Simulation summary

With DFT-r2SCAN, we obtain for Te incorporated on the O sublattice (TeO) in monoclinic zirconia (P2_1/c) (at the O site with 3 Zr neighbors (average distance 2.09 Å), spin moment 0 μB in the +2 charge state and 1 μB in the +1 charge state, with the +1 charge state in a metastable structure) (remark: it has rearranged away from the named sites; one charge is never the lowest (negative U); the host also self-traps holes; such barriers missed their lab check, and real ones can be far lower) a classical barrier for hole capture at charge state +1 (configuration-coordinate diagram) of 0.37 eV and a hole capture barrier from Marcus theory (initial charge state +1) of 0.25 eV.
Calculations on Zn incorporated on the Al sublattice (ZnAl) in aluminum nitride (direction-averaged, q = -1, n_def = 1e20 cm⁻³, carrier-phonon scattering not included) with PBEsol (partly with r2SCAN force constants) + T-matrix and Boltzmann transport (remark: the same calculation in r2SCAN missed its lab check on dopants that give free carriers; the defect's scattering is probably a little low) yield a lattice thermal conductivity at room temperature with defect scattering from force-constant changes only of 227 W/m-K.
Calculations on an ordered monolayer of the aminosilane C8H21NSi (O-H* + R-SiMe2(NMe2) → O-SiMe2R* + HNMe2, R = butyl) on hydroxylated α-Al2O3(0001), with 15.3 bridging OH per nm² with rev-vdW-DF2 (remark: this kind of calculation missed its lab check) yield a packing density with the lowest energy per molecule among 2.04, 2.56 and 3.41 of 2.56 molecules/nm².
With optB88-vdW//rev-vdW-DF2, we obtain for the reaction CHC* → C2* + H* on Al/Ni-terminated NiAl(110) (remark: the same calculation in rev-vdW-DF2 missed its lab check) an activation energy (Ea) relative to the adsorbed reactant state of 1.30 eV.
Calculations on amorphous indium gallium zinc oxide (In:Ga:Zn = 2:3:1 in atomic ratio) with interstitial hydrogen (174-atom supercell, sample 8) with HSE06 (relaxed in HSE06) + transition-state theory with r2SCAN prefactors (remark: a learned potential made the glass; the activation energy is too high, to judge by measurements) yield a base-10 logarithm of the defect diffusivity in cm²/s at 100 °C in the +1 charge state of -19.1, a base-10 logarithm of the defect diffusivity in cm²/s at 200 °C in the +1 charge state of -15.3, a base-10 logarithm of the defect diffusivity in cm²/s at 300 °C in the +1 charge state of -12.9 and a base-10 logarithm of the defect diffusivity in cm²/s at 400 °C in the +1 charge state of -11.2.
With DD-PBE0, we obtain for oxygen interstitial (O_i) in amorphous In-Zn oxide with In:Zn = 1:1 (site with a peroxide configuration at q = 0, one O bonded to two In (2.16, 2.16 Å), the other to Zn (2.01 Å) and In (2.23 Å), EF at the CBM, referenced to ½O2) (remark: a learned potential made the glass; not checked against measurements, and a related check on crystals missed; one site in one model) an energy of formation for charge state 0 of 0.66 eV and an energy of formation for charge state -2 of -0.93 eV.
Calculations on Li-Si co-doped wurtzite AlN with 4.17% Li and 8.33% Si on the cation sites (σ = 0, monodomain, single SQS configuration, Al42Si4Li2N48) with DFT-r2SCAN (remark: the same calculation in r2SCAN+rVV10 missed its lab check) yield a piezoelectric strain constant d33 of 4.9 pm/V, a piezoelectric strain constant d31 of -2.0 pm/V, a piezoelectric strain constant d15 of -2.4 pm/V and a substrate-clamped piezoelectric response d33,f along c of 3.85 pm/V.
Calculations on the elementary step *SiI3N(C(CH3)(NCH3))(CH3) → *SiI2N(C(CH3)(NCH3))(CH3) + *I over IrSi(011) (Si-terminated, cell with b < a < c) with r2SCAN+rVV10//rev-vdW-DF2 (remark: the same calculation in rev-vdW-DF2 missed its lab check; a lower, chelated state may have been missed) yield an activation energy (Ea) relative to the adsorbed reactant state of 0.06 eV.
Calculations on XeF2 on O-capped TiN(111), one full O layer on the next layer's N sites (molecularly adsorbed at 1.08 per nm²) with r2SCAN+rVV10 (remark: not checked against measurements; an idealized termination; at best metastable, as a reacted form is lower in r2SCAN+rVV10) yield an adsorbate binding energy Eb (more negative = stronger binding) of -0.31 eV.
With RPBE//rev-vdW-DF2, we obtain for adsorbed Co(CO)3(NO) on CoSi(100) (mixed Co/Si termination, Cl precoverage 6.8 nm⁻²) (1.17 nm² surface supercell) (remark: the same calculation in rev-vdW-DF2 missed its lab check on clean surfaces; the surface itself rearranges; a bond is so stretched that an adsorbate may be little more than its pieces; the layer rearranges into a higher form than its reference, and a lower one may exist; a pose with a barely broken bond is lower; an adsorbed state may be short-lived; it may split as it lands) a ΔΔE_ads vs. clean surface (positive = weaker binding) of 1.75 eV.
Calculations on a 3-layer WSe2 nanosheet with mirror-symmetric AbA–BcB–AbA stacking (bottom-up stacking notation, uppercase anions, clamped-ion calculation in an external out-of-plane field D/ε0 (up is positive)) with HSE06 on r2SCAN+rVV10 geometries (remark: not checked against measurements) yield a calculated energy gap in an applied field of -2 V/nm of 1.545 eV, a calculated energy gap in an applied field of 0 V/nm of 1.774 eV and a calculated energy gap in an applied field of 2 V/nm of 1.546 eV.
With transition-state theory on RPBE//r2SCAN+rVV10, we obtain for the etch step (*Si)2Si(OH)2 + H2O(g) → (*Si)Si(OH)3 + *SiH (H2O breaking the Si-Si back bond; once the site has reacted with 1 H2O) on Si(111):H (1 H per top Si) (1.15 nm² supercell) (remark: r2SCAN+rVV10 missed its lab check on barriers) a log10 of the elementary-step rate per free surface site in s⁻¹ from the gas at p = 1 Torr and T = 25 °C of -21.5, a log10 of the elementary-step rate per free surface site in s⁻¹ from the gas at p = 1 Torr and T = 250 °C of -11.8, a log10 of the elementary-step rate per free surface site in s⁻¹ from the gas at p = 1 Torr and T = 600 °C of -6.5, a log10 of the forward rate constant (s⁻¹) at 25 °C, starting from the adsorbed reactant of -14.3 and a log10 of the forward rate constant (s⁻¹) at 250 °C, starting from the adsorbed reactant of -3.3.
Calculations on an isolated neutral Ar–W atom pair (pair energy minus the sum of the isolated-atom energies, lowest state found) with scalar-relativistic MP2 (remark: not checked against measurements) yield a two-body interaction energy at 0.9 Å separation of 220.3 eV.
With a collision-limit estimate on PBE0-D3(BJ), we obtain for the gas-phase reaction CuCl(py) → CuCl + pyridine (py: pyridine) (remark: not checked against measurements) a log10 of the upper-bound first-order rate constant (s⁻¹) in the high-pressure limit at 200 °C of -2.7, a log10 of the upper-bound first-order rate constant (s⁻¹) in the high-pressure limit at 300 °C of 0.9 and a log10 of the upper-bound first-order rate constant (s⁻¹) in the high-pressure limit at 400 °C of 3.4.
Calculations on the removal of one surface atom as H2O(g) on α-cristobalite SiO2(101) with 4.9 single silanols per nm², after adsorbing 3.7 HF per nm² (1.63 nm² cell) with RPBE//r2SCAN+rVV10 (remark: not checked against measurements; an upper bound) yield a ΔE_removal at the most favorable site found, with any ligands drawn from the surface of 0.38 eV.
With PBE0-D3(BJ), we obtain for the gas-phase reaction SiH3(NEt2) + HF → SiH2F(NEt2) + H2 (remark: not checked against measurements; the barrier from the reactants' complex may be much higher) an enthalpy of activation, ΔH‡, at T = 298 K for a single step, with separated reactants as the zero of enthalpy of 89.2 kJ mol⁻¹ and a S(TS) − ΣS(separated reactants) at 298 K and 1 bar, one step of -155 J/(mol K).